HSE06 ΔSCF on r2SCAN geometries run on hexagonal La2O3 (P-3m1), Al on La's site next to Y on La's site, charge 0, atom: O with 1 Al at 1.79 Å, 2 La at 2.49 to 2.51 Å and 1 Y at 2.60 Å, 1.8 Å from the defect (remark: such values missed their lab check) finished: ΔEB(O 1s) relative to the same site in the perfect lattice = 0.43 eV, O 1s core-level binding energy shift relative to the average over O sites in the perfect crystal = 0.56 eV
LAK ΔSCF on r2SCAN geometries run on amorphous InZnO_x (In/Zn = 1/5), O atom (neighbours Zn at 1.97 Å (which has 4 O), Zn at 2.01 Å (4 O), Zn at 2.01 Å (4 O), Zn at 2.10 Å (4 O); 2.02 Å from the defect) at an O vacancy (charge +2; the missing O was bonded to 4 Zn; nearest metals Zn at 1.9 Å, Zn at 2.0 Å, Zn at 2.1 Å, Zn at 2.9 Å and Zn at 3.3 Å) (remark: not checked against measurements; a learned potential made the glass; without the cell's charged background, about 0.2 eV higher per unit of positive charge) finished: EB(O 1s) − ⟨EB(O 1s, defect-free film)⟩ = 0.48 eV